Computed values

We ran DFT (PBE) on the point defect V_{Pb}⁰ in rock-salt lead(II) selenide [Fm-3m, no. 225] (simulation box of 32 atoms) and found that its mean outward relaxation of the nearest neighbours around the defect is 0.050 Å and its largest atomic shift in the host crystal is 0.072 Å.

When the point defect Sb_{Zn}⁰ (site 5 of 6) in GaLi2SbZn2 [Pm, no. 6] (simulation box of 36 atoms) is calculated with DFT (PBE), the mean outward relaxation of the nearest neighbours around the defect is 0.228 Å and the largest atomic shift in the host crystal is 0.492 Å.

When the point defect V_{W}⁰ (site 2 of 2) in C5Hf3W3 [Cm, no. 8] (simulation box of 33 atoms) is calculated with DFT (r2SCAN), the mean outward relaxation of the nearest neighbours around the defect is 0.046 Å and the largest atomic shift in the host crystal is 0.129 Å.

We ran DFT (PBE) on a neutral Sn-on-Ge antisite (site 1 of 7) in SnGe7 [Pmm2] (32-atom cell) and found that its mean outward relaxation of the nearest neighbours around the defect is 0.110 Å and its largest atomic shift in the host crystal is 0.132 Å.

When the point defect V_{O}⁰ (next to 2 Sn) in Ba2O6SnZr [P4/mmm, no. 123] (simulation box of 30 atoms) is calculated with DFT (r2SCAN), the mean outward relaxation of the nearest neighbours around the defect is -0.165 Å and the largest atomic shift in the host crystal is 0.337 Å.

When the point defect Si_{Ge}⁰ (site 1 of 2) in CGeSi2 [P3m1, no. 156] (simulation box of 32 atoms) is calculated with DFT (PBEsol), the mean outward relaxation of the nearest neighbours around the defect is -0.036 Å and the largest atomic shift in the host crystal is 0.073 Å.

We ran rev-vdW-DF2 on the point defect W_{S}⁰ (site 2 of 3) in ordered W0.5Mo0.5S1.5Se0.5 [P3m1, no. 156] (simulation box of 24 atoms) and found that its mean outward relaxation of the nearest neighbours around the defect is -0.081 Å and its largest atomic shift in the host crystal is 0.097 Å.

We ran DFT (PBEsol) on a neutral Ta vacancy (site 1 of 2) in LuScTa2O8 [P2] (24-atom cell) and found that its mean outward relaxation of the nearest neighbours around the defect is 0.283 Å and its largest atomic shift in the host crystal is 0.563 Å.

We ran DFT (PBEsol) on the point defect V_{Ge}⁰ (site 2 of 7) in CGe7 [P3m1, no. 156] (simulation box of 32 atoms) and found that its mean outward relaxation of the nearest neighbours around the defect is -0.378 Å and its largest atomic shift in the host crystal is 0.407 Å.

We ran DFT (PBEsol) on the point defect V_{Co}⁰ in Co3Fe [Pm-3m, no. 221] (simulation box of 32 atoms) and found that its mean outward relaxation of the nearest neighbours around the defect is -0.026 Å and its largest atomic shift in the host crystal is 0.041 Å.

When the point defect V_{Co}⁰ in CoNiSi4 [R-3m, no. 166] (simulation box of 24 atoms) is calculated with DFT (r2SCAN), the mean outward relaxation of the nearest neighbours around the defect is -0.036 Å and the largest atomic shift in the host crystal is 0.111 Å.

We ran DFT (PBEsol) on the point defect Mg_{Cu}⁰ (13-fold site) in CuMg [P4mm, no. 99] (simulation box of 24 atoms) and found that its mean outward relaxation of the nearest neighbours around the defect is 0.082 Å and its largest atomic shift in the host crystal is 0.133 Å.

When a neutral In-on-Al antisite in In2GaAlO6 [R3] (40-atom cell) is calculated with DFT (PBEsol), the mean outward relaxation of the nearest neighbours around the defect is 0.162 Å and the largest atomic shift in the host crystal is 0.217 Å.

When the point defect Ti_{Si}⁰ (site 3 of 4) in ordered Hf0.5Ti0.5Si2 [Amm2, no. 38] (simulation box of 30 atoms) is calculated with DFT (PBEsol), the mean outward relaxation of the nearest neighbours around the defect is 0.044 Å and the largest atomic shift in the host crystal is 0.099 Å.

We ran DFT (PBE) on the point defect Si_{C}⁰ (next to 3 Si) in ordered Sn0.2Si0.8C [Imm2, no. 44] (simulation box of 30 atoms) and found that its mean outward relaxation of the nearest neighbours around the defect is 0.257 Å and its largest atomic shift in the host crystal is 0.270 Å.

When the point defect V_{Bi}⁰ (site 3 of 3) in Bi3SbTe6 [Cm, no. 8] (simulation box of 30 atoms) is calculated with PBE+D3(BJ), the mean outward relaxation of the nearest neighbours around the defect is -0.050 Å and the largest atomic shift in the host crystal is 0.214 Å.